Calculated properties

* tetragonal LiMgBN₂ [No. 119]: hybrid DFT (HSE06) formation energy from the elements -0.97 eV/atom
* orthorhombic tungsten digermanide [No. 62]: r²SCAN-L (remark: doubtful: it includes the strain energy of another functional's geometry) formation energy from the elements 0.12 eV/atom
* rhombohedral Sc₄Pt₂AuAg [No. 166]: DFT-PBEsol formation energy from the elements -0.90 eV/atom
* hexagonal ZrCoC [No. 189]: DFT (LDA) (remark: doubtful: it includes the strain energy of another functional's geometry) formation energy from the elements -0.44 eV/atom
* rhombohedral Sc₄PdNi₃ [No. 166]: hybrid DFT (HSE06) (remark: doubtful: it includes the strain energy of another functional's geometry) formation energy from the elements -0.63 eV/atom
* orthorhombic Zr₂PtPd [No. 31]: DFT (r2SCAN) formation energy from the elements -0.95 eV/atom
* MgSc4Zr [P4/mmm]: PET-MAD-S 1.6 (machine-learned potential) formation energy from the elements 0.03 eV/atom
* Cd5STe4 [I-4m2]: DFT-PBEsol formation energy from the elements -0.41 eV/atom
* Fe2Co3PdPt [Cm]: AM05 (remark: doubtful: it includes the strain energy of another functional's geometry) formation energy from the elements 0.01 eV/atom
* orthorhombic HfPTe [No. 71]: MACE-MPA-0 (machine-learned potential) formation energy from the elements -0.81 eV/atom
* tetragonal ordered SrSe₀.₇₅Te₀.₂₅ [No. 139]: PET-OMAD-S (machine-learned potential) formation energy from the elements -1.97 eV/atom
* Ta2W5 [C2/m]: AM05 (remark: doubtful: it includes the strain energy of another functional's geometry) formation energy from the elements -0.09 eV/atom
* monoclinic Sc₃PdGe₃ [No. 12]: optPBE-vdW (remark: doubtful: it includes the strain energy of another functional's geometry) formation energy from the elements -0.84 eV/atom
* rhombohedral strontium dithionate [No. 146]: PBEsol+D3(BJ) (remark: doubtful: it includes the strain energy of another functional's geometry) formation energy from the elements -1.90 eV/atom
* LaVNiP2 [I-4m2]: PET-OMat-S (machine-learned potential) formation energy from the elements -1.00 eV/atom
* trigonal Fe₉Al₂Ga [No. 164]: DFT (r2SCAN) formation energy from the elements -0.16 eV/atom
* triclinic As₇P [No. 1]: vdW-DF2 formation energy from the elements 0.03 eV/atom
* rhombohedral BaIrRh₂In₄ [No. 166]: hybrid DFT (HSE06) (remark: doubtful: it includes the strain energy of another functional's geometry) formation energy from the elements -0.47 eV/atom
* monoclinic KNaZnO₂ [No. 15]: r²SCAN+D4 formation energy from the elements -1.54 eV/atom
* VOBr2I [C2/m]: HSE06+D3(BJ) (remark: doubtful: it includes the strain energy of another functional's geometry) formation energy from the elements -1.24 eV/atom
* BaPtGe3 [I4mm]: DFT (r2SCAN) formation energy from the elements -0.68 eV/atom
* Sc6Ga2O [Fm-3m]: hybrid DFT (HSE06) formation energy from the elements -0.99 eV/atom
* hexagonal HfNb₂AlC₂ [No. 194]: r²SCAN+rVV10 formation energy from the elements -0.80 eV/atom
* rhombohedral Pt₂AuCu [No. 166]: PET-OMAD-S (machine-learned potential) formation energy from the elements -0.06 eV/atom
* Nb4Mo2SiGe3 [Amm2]: hybrid DFT (HSE06) formation energy from the elements -0.45 eV/atom
* monoclinic ordered Y₃Sc₀.₅In₀.₅N₄ [No. 10]: DFT-PBEsol formation energy from the elements -1.64 eV/atom
* monoclinic Ba₂CuAuAs₂ [No. 12]: DFT (r2SCAN) formation energy from the elements -1.00 eV/atom
* monoclinic SbVS₄ [No. 12], 2D sheet, 1 layer: r²SCAN+rVV10 (remark: doubtful: it includes the strain energy of another functional's geometry) formation energy from the elements -0.64 eV/atom
* rhombohedral CdInPS [No. 160]: hybrid DFT (HSE06) formation energy from the elements -0.52 eV/atom
* rhombohedral Ba₃Sc₄O₉ [No. 166]: rev-vdW-DF2 (remark: doubtful: it includes the strain energy of another functional's geometry) formation energy from the elements -3.49 eV/atom
* tetragonal Ta₂NbSi₂ [No. 127]: DFT (r2SCAN) formation energy from the elements -0.61 eV/atom
* tetragonal La₅In₃ [No. 140]: DFT (r2SCAN) formation energy from the elements -0.55 eV/atom